* ordered In0.2Al0.8P [R3m, No. 160]: PET-OMat-S (machine-learned potential) K_0 77 GPa
* ZnSc2O4 [Fd-3m]: PET-MAD-S 1.6 (machine-learned potential) K_0 163 GPa
* HfRuTiSi2 [I-4m2, No. 119]: HSE K_0 185 GPa
* YSc2In3Se6 [C2/m]: GGA-PBEsol K_0 46 GPa
* FeCo4Al3 [P4/mmm]: MACE-MPA-0 (machine-learned potential) K_0 188 GPa
* AcAgOSe [P4/nmm, No. 129]: DFT-LDA K_0 80 GPa
* ScSbO3 [R3m, No. 160]: PET-OMat-S (machine-learned potential) K_0 84 GPa
* ordered Mg0.2Hg0.8S0.2Te0.8 [I-4m2, No. 119]: MACE-MPA-0 (machine-learned potential) K_0 37 GPa
* MgZn7S6Se2 [P3m1]: GGA-PBEsol K_0 72 GPa
* Ta4SiC2Sb [P-6m2]: GGA-PBEsol K_0 217 GPa
* ZnN6 [C2, No. 5]: PET-OMat-S (machine-learned potential) K_0 13 GPa
* LiCd2InSe2S2 [Fmm2, No. 42]: GGA-PBEsol K_0 44 GPa